Computed values

Task: estimate the SCAN result for Al1 Ga1 In2 P3 Sb1 in Pmm2, orthorhombic (remark: doubtful: it includes the strain energy of another functional's geometry).
Answer: ΔH_mix relative to Ga3AlP3Sb (Pmm2) and In3AlP3Sb (Pmm2) 6.674 meV per atom